Computed values

We ran r2SCAN+D3(BJ)-ATM on Bi3SbO2Se4 [Cm] (remark: doubtful: it includes the strain energy of another functional's geometry) and found that its ΔH_f is -0.67 eV per atom.

When MgTa2O6 [C2/m] is calculated with vdW-DF2, the ΔH_f is -3.21 eV per atom.

We ran HISS on Sr2ScAlO6 [Fm-3m] and found that its calculated E_g is 0.00 eV.

We ran r2SCAN meta-GGA on InAl4N5 [Imm2] (biaxially strained by -2% in the (001) plane) and found that its volume per atom is 11.1 Å3/atom.